Computed values

formula	symmetry	method	average of the 4 shortest interatomic distances from the Sb site [angstrom]
SbB3N4	Pm	rev-vdW-DF2	2.320
InGa2AlSb4	Cm	DFT (LDA)	2.676